First-principles data

Task: estimate the r2SCAN meta-GGA result for a (10-11) slab of Ni15BeSi24 (nickel beryllium silicide) (P3m1, no. 156) (ISPIN = 1).
Answer: specific surface energy 1.8 J/m2